{"compound": "bare monoclinic ZrO2(-111)", "system": "surface O atom (bonded to 2 Zr, and to Ta of the adsorbate; 0.1 Å above the adsorbate-free surface's top heavy atom) beside intact adsorbed Ta(NMe2)5, coverage 0.75 per nm²", "method": "r²SCAN+rVV10", "remark": "partly dissociated, with a bond stretched by over 18%", "length of the shortest oxygen–zirconium bond [Å]": 2.15, "longest O–Zr bond length [Å]": 2.22, "substrate–adsorbate bond distance d(O–Ta) [Å]": 1.98}